Simulation summary

We ran GGA-PBEsol on the 180° polarization domain wall on (10-10) in wurtzite-structure CdSe (IDB*-type zigzag inversion domain boundary) (remark: not checked against measurements) and found that its domain wall energy density is 92.3 mJ/m², its Peierls barrier of the domain wall per unit area is 183.6 mJ/m² and its ΔP across the domain wall is 98.5 μC/cm².